Y2Zn2S5 in #115
functional: HSE06
calculated band gap E_g: 1.55 eV